Simulation summary

Mo2VS4 (#2), chromium substitutional on vanadium (Cr_V), 1 in 4 / DFT-PBEsol / spin polarisation near the Fermi level -5.08 % / total spin moment m_s of the cell 0.656 Bohr magnetons / maximum spin magnetic moment on a single atom 2.293 Bohr magnetons
Sc2MnGe2 (P4/mbm), (100) surface, 6.5 Å film / DFT-PBEsol (remark: not the ground state; doubtful) / spin polarisation near the Fermi level -38.93 %